| compound | symmetry | method | orientation-averaged electron mobility at 300 K [cm²/Vs] | hole mobility μh at 300 K (averaged over directions) [cm²/Vs] |
|---|---|---|---|---|
| AlSe | C2/m | PBEsol on HSE06 bands + SOC | 132.6 | 94.28 |